Calculated properties

Within sX-LDA, the disodium cyanamide (100) surface (C2/m, No. 12) (9.5 Å thin film) is found to have a calculated smallest direct gap of 3.127 eV. Within HSE06 hybrid DFT, the Pb4CdS5 (010) surface (Immm, No. 71) (11.7 Å thin film) is found to have a surface energy of 0.11 J/m2. Hf4C2SbTe (P-6m2, No. 187) was studied in r2SCAN meta-GGA, where its lattice constant a equals 3.478 Å and its lattice constant c equals 13.33 Å. A neutral vacant Pt site (Va_Pt) (site 1 of 4) in V2Pt9Zn (P4/mmm, No. 123) (relative to the pure elements, supercell of 48 atoms) was studied in r2SCAN+D3(BJ)-ATM (remark: doubtful: it includes the strain energy of another functional's geometry), where its formation energy equals 1.59 eV. YHfCu4 (P4/mmm, No. 123) was studied in DFT (PBEsol), where its bulk modulus equals 117 GPa. A (001) film of Ca4Sn2N (about 7 Å thick (on the ordered crystal's own axes), with Mg for the outermost Ca) was studied in DFT (PBEsol), where its density of states within about 0.2 eV of the Fermi level equals 0.328 states/eV per atom. A neutral O interstitial in ScInAl6N8 (P3m1) (48-atom cell, from the pure elements) was studied in r2SCAN meta-GGA, where its formation energy equals 0.27 eV. the Fe2Ir (100) surface (C2/m, No. 12) (12.5 Å thin film) was studied in HISS, where its calculated band gap equals 0.00 eV.